{"compound": "bare amorphous HfO2", "system": "reaction Hf(OtBu)4 → Hf(OtBu)3* + OtBu* (Hf(OtBu)4 = tetrakis(tert-butoxo)hafnium), 1.19 nm² cell, gas at 10 Pa", "method": "transition-state theory on optB88-vdW//r2SCAN+rVV10", "remark": "r2SCAN+rVV10 missed its lab check on sticking probabilities; crowded by its periodic images; one patch of a glass that a learned potential made; the product can fall back, so it assumes a further step that takes 1 s", "log10 of the site-normalized net reaction rate in s⁻¹ at 150 °C, with competing channels neglected": 1.2, "log10 of the site-normalized net reaction rate in s⁻¹ at 250 °C, with competing channels neglected": 1.1, "log10 of the site-normalized net reaction rate in s⁻¹ at 350 °C, with competing channels neglected": 1.1, "log10 of the site-normalized net reaction rate in s⁻¹ at 450 °C, with competing channels neglected": 1.1}
{"compound": "TiN(111), with a full layer of O in the places of the next N, and H on one O in three, carrying the product of O-H* + Ru(EtCp)2 → O-Ru(EtCp)* + EtCpH", "system": "reaction Ru(EtCp)* + H2 → RuH(EtCp)* + H* (with that H on an atom that held the fragment), 0.93 nm² cell, gas at 10 Pa", "method": "transition-state theory on optB88-vdW//r2SCAN+rVV10", "remark": "not checked against measurements; the precursor's own reaction is doubtful; the product can fall back, so it assumes a further step that takes 1 s; the reference surface relaxed to a lower form", "log10 of the site-normalized net reaction rate in s⁻¹ at 150 °C, with competing channels neglected": -16.3, "log10 of the site-normalized net reaction rate in s⁻¹ at 250 °C, with competing channels neglected": -15.3, "log10 of the site-normalized net reaction rate in s⁻¹ at 350 °C, with competing channels neglected": -14.6, "log10 of the site-normalized net reaction rate in s⁻¹ at 450 °C, with competing channels neglected": -14.1}
{"compound": "(101)-oriented α-cristobalite SiO2 with single ≡Si–OH groups at a surface concentration of 4.9 nm⁻²", "system": "reaction Ru(tmm)(CO)3 → Ru(tmm)(CO)2* + CO (Ru(tmm)(CO)3 = tricarbonyl(trimethylenemethane)ruthenium) at a full inhibitor layer of (dimethylamino)trimethylsilane (bound by SiMe3(NMe2) + H* → SiC3H9* + C2H7N; 2.5 per nm²), less one molecule per cell,, 1.63 nm² cell, gas at 10 Pa", "method": "transition-state theory on rev-vdW-DF2//r2SCAN+rVV10", "remark": "not checked against measurements; with estimated vibrations", "log10 of the site-normalized net reaction rate in s⁻¹ at 150 °C, with competing channels neglected": -15.7, "log10 of the site-normalized net reaction rate in s⁻¹ at 250 °C, with competing channels neglected": -12.7, "log10 of the site-normalized net reaction rate in s⁻¹ at 350 °C, with competing channels neglected": -10.6}
{"compound": "clean W(110) surface", "system": "reaction Hf(NMe2)4 → C8H23HfN4* + H* (by C-H scission; Hf(NMe2)4 = tetrakis(dimethylamido)hafnium) at a full inhibitor layer of FC6H4NH2 (bound by FC6H4NH2 → C6H5NF* + ½ H2; 2.7 per nm²), less one molecule per cell,, 1.48 nm² cell, gas at 10 Pa", "method": "transition-state theory on r2SCAN+rVV10", "remark": "not checked against measurements; assumes that the H is carried off; with estimated vibrations", "log10 of the site-normalized net reaction rate in s⁻¹ at 150 °C, with competing channels neglected": 4.1, "log10 of the site-normalized net reaction rate in s⁻¹ at 250 °C, with competing channels neglected": 4.0, "log10 of the site-normalized net reaction rate in s⁻¹ at 350 °C, with competing channels neglected": 3.1}